Computed values

Crystal  Space group  Case  experiment  Functional  Calculated band gap E_g [eV]
BePbN₂  I-42d  -  -  LDA (VWN)  0.27
FeMg₂Al₃Ga₃  P-62m  -  -  DFT (PBEsol)  0.00
Zr₄NO  I4₁md  -3% strain applied along the [001] axis  -  HSE06 hybrid DFT  0.00
VZrInAl  P4mm  -  -  HSE06 hybrid DFT  0.00
GeS₂  P4₂/nmc  uniaxial ε_[001] = +3%, ε_⊥ = 0  unstrained GeS2 (phase not stated): band gap = 3.4 eV  HSE06+D3  2.40
LuScCu₂O₂Se₂  P4mm  at 20 gigapascals  -  r2SCAN meta-GGA  1.90
CsCrS₂O₈  P-3  -  -  DFT (PBEsol)  1.97
Zr₄C₂PSe  P-6m2  -  -  r2SCAN+rVV10  0.00